ThCaAsI₃ (1 0 2̄) (#11) by r²SCAN+rVV10 -> surface formation energy 0.22 J/m²
OsCe₂ (1 0 5) (#139) by PBE (remark: perhaps lowered by a distortion) -> surface formation energy 0.84 J/m²
L12 Ir₃Pa (1 1 1) by r2SCAN -> surface formation energy 2.30 J/m²
In₂Hg₅Te₈ (0 0 1) (#119) by PBE -> surface formation energy 0.15 J/m²
LiZnTa4O12 (Cmmm), (100) surface by r2SCAN -> surface formation energy 0.64 J/m²
RhAcGe (0 0 1) (#129) by r2SCAN -> surface formation energy 0.37 J/m²
InLa₃B (2 1 1) (#221) by PBE -> surface formation energy 0.72 J/m²
Pt₄PdSi (0 0 1) (#140) by r2SCAN -> surface formation energy 1.36 J/m²
ZrCu2Zn (Fm-3m), (331) surface by r2SCAN -> surface formation energy 1.95 J/m²
LiAgO2 (P21/c), (110) surface by r²SCAN+rVV10 (remark: perhaps lowered by a distortion) -> surface formation energy 1.16 J/m²
gamma''-Ni₃Nb (0 0 1), spin polarization neglected by r²SCAN+rVV10 -> surface formation energy 2.94 J/m²
TcMoZr₂ (1 1 0) (#225) by r²SCAN+rVV10 -> surface formation energy 2.40 J/m²
BiRhLi (1 0 1) (#62) by r²SCAN+rVV10 -> surface formation energy 0.71 J/m²
W2C (P-31m), (10-11) surface by r2SCAN -> surface formation energy 2.94 J/m²
Cs2PdBr4 (I4/mmm), (301) surface by r²SCAN+rVV10 -> surface formation energy 0.19 J/m²
TiRu₂Si (1 0 0) (#225) by r2SCAN -> surface formation energy 3.09 J/m²
TlLa₂ (1 0 1) (#139) by PBE -> surface formation energy 0.75 J/m²
Fe₂CuS₆ (0 1 0) (#31), spin polarization neglected by r²SCAN+rVV10 -> surface formation energy 0.40 J/m²
NiBaGe (1 0 1) (#62), spin polarization neglected by r2SCAN -> surface formation energy 0.67 J/m²
AcGaGe (Imma), (101) surface by r2SCAN -> surface formation energy 0.94 J/m²
SnPtTh₂Ge₂ (1 1 2) (#44) by r²SCAN+rVV10 -> surface formation energy 0.99 J/m²
InBaGeH (101̄4) (#166) by r²SCAN+rVV10 -> surface formation energy 0.50 J/m²
ThIrSi3 (I4mm), (110) surface by r²SCAN+rVV10 -> surface formation energy 1.71 J/m²
Ga₄In₃Pt₃ (1 1 0) (#229) by r²SCAN+rVV10 -> surface formation energy 1.18 J/m²